First-principles data

We ran HSE06 on K4P21I (Cmcm) and found that its calculated minimum direct band gap is 1.93 eV, its calculated band gap in the presence of spin-orbit coupling is 1.79 eV and its calculated minimum direct band gap with spin-orbit coupling is 1.93 eV. We ran r2SCAN+rVV10 on Ba2CdThS5 (Cmc21) and found that its calculated minimum direct band gap is 2.19 eV and its calculated band gap in the presence of spin-orbit coupling is 2.12 eV. We ran GW (G0W0 from r2SCAN) on AgZn2GaSe4 (I-42m) and found that its calculated minimum direct band gap is 1.99 eV, its quasiparticle renormalization factor Z at the VBM is 0.77, its QP renormalization factor Z_CBM is 0.80, its calculated band gap in the presence of spin-orbit coupling is 1.91 eV and its calculated minimum direct band gap with spin-orbit coupling is 1.91 eV. We ran HSE06 on LaYO2(CN2) (P3m1) and found that its calculated minimum direct band gap is 5.14 eV and its calculated band gap in the presence of spin-orbit coupling is 5.09 eV. We ran HSE06 on BiAuSeS (R3m) and found that its calculated minimum direct band gap is 2.14 eV, its calculated band gap in the presence of spin-orbit coupling is 0.71 eV and its calculated minimum direct band gap with spin-orbit coupling is 1.38 eV. We ran r2SCAN+rVV10 on Ba6P2NBr3 (C2/m) and found that its calculated minimum direct band gap is 1.41 eV. When BaZnAs2O7 (P21/c) is calculated with HSE06, the calculated minimum direct band gap is 5.13 eV and the calculated band gap in the presence of spin-orbit coupling is 5.13 eV. We ran HSE06 on In4SnS7 (Pc) and found that its calculated minimum direct band gap is 2.71 eV, its calculated band gap in the presence of spin-orbit coupling is 2.59 eV and its calculated minimum direct band gap with spin-orbit coupling is 2.71 eV. We ran HSE06 on Y7C2NI12 (P-1) and found that its calculated minimum direct band gap is 1.70 eV, its calculated band gap in the presence of spin-orbit coupling is 1.67 eV and its calculated minimum direct band gap with spin-orbit coupling is 1.69 eV. When Cs2PbSn2Se4 (C2/m) is calculated with r2SCAN+rVV10, the calculated minimum direct band gap is 1.07 eV and the calculated band gap in the presence of spin-orbit coupling is 0.86 eV. When Bi7Fe3Ti3O21 (Cm) is calculated with r2SCAN+U, the calculated minimum direct band gap is 2.39 eV and the calculated band gap in the presence of spin-orbit coupling is 2.19 eV. When Ra2BrCl3 (P-4m2) is calculated with r2SCAN+rVV10, the calculated minimum direct band gap is 5.35 eV and the calculated band gap in the presence of spin-orbit coupling is 5.14 eV. We ran HSE06 on Cs2Hg3I8 (Cm) and found that its calculated minimum direct band gap is 2.61 eV, its calculated band gap in the presence of spin-orbit coupling is 2.31 eV and its calculated minimum direct band gap with spin-orbit coupling is 2.31 eV. When MgHgO2 (R-3m) is calculated with HSE06, the calculated minimum direct band gap is 3.68 eV, the calculated band gap in the presence of spin-orbit coupling is 3.10 eV and the calculated minimum direct band gap with spin-orbit coupling is 3.61 eV. When Rb5AgO2S (P4/mmm) is calculated with HSE06, the calculated minimum direct band gap is 2.62 eV and the calculated band gap in the presence of spin-orbit coupling is 2.57 eV. We ran HSE06 on TlCrO4 (Pnma) and found that its calculated minimum direct band gap is 3.12 eV, its calculated band gap in the presence of spin-orbit coupling is 3.04 eV and its calculated minimum direct band gap with spin-orbit coupling is 3.12 eV. We ran HSE06 on K3Hg2Cl7 (I4/mmm) and found that its calculated minimum direct band gap is 3.00 eV, its calculated band gap in the presence of spin-orbit coupling is 1.64 eV and its calculated minimum direct band gap with spin-orbit coupling is 2.95 eV. We ran HSE06 on FrKPo2 (P-6m2) and found that its calculated minimum direct band gap is 0.99 eV, its calculated band gap in the presence of spin-orbit coupling is 0.10 eV and its calculated minimum direct band gap with spin-orbit coupling is 0.53 eV. We ran HSE06 on Pb2YSbO6 (C2/m) and found that its calculated minimum direct band gap is 3.50 eV, its calculated band gap in the presence of spin-orbit coupling is 3.05 eV and its calculated minimum direct band gap with spin-orbit coupling is 3.19 eV. When C15H15FN2O3 (P-1) is calculated with HSE06, the calculated minimum direct band gap is 4.22 eV and the calculated band gap in the presence of spin-orbit coupling is 4.22 eV. We ran GW (G0W0 from r2SCAN) on In2AlAs3 (I-4m2) and found that its calculated minimum direct band gap is 1.22 eV, its quasiparticle renormalization factor Z at the VBM is 0.77, its QP renormalization factor Z_CBM is 0.79, its calculated band gap in the presence of spin-orbit coupling is 1.12 eV and its calculated minimum direct band gap with spin-orbit coupling is 1.12 eV. When Li2FeWO6 (P1) is calculated with HSE06, the calculated minimum direct band gap is 1.46 eV and the calculated band gap in the presence of spin-orbit coupling is 1.31 eV. When CsAs4O6I (P6/mmm) is calculated with HSE06, the calculated minimum direct band gap is 4.20 eV, the calculated band gap in the presence of spin-orbit coupling is 3.54 eV and the calculated minimum direct band gap with spin-orbit coupling is 4.12 eV. We ran r2SCAN+rVV10 on Rb6MnSe4 (P63mc) and found that its calculated minimum direct band gap is 1.60 eV.